Simulation summary

Task: estimate the HSE06 on r²SCAN geometries result for a Zn atom (bonded to 4 O; to 5 O without the defect; 2.39 Å from the defect) at an O vacancy (charge +2; the missing O was bonded to 1 In and 3 Zn; nearest metals Zn at 2.2 Å, In at 2.2 Å, Zn at 2.4 Å, Zn at 2.5 Å and Zn at 3.3 Å) in amorphous InGaZnO4 (remark: such values missed their lab check; a learned potential made the glass; the sign means little, as η is near 1).
Answer: ⁶⁷Zn NQCC (C_Q) -16.3 MHz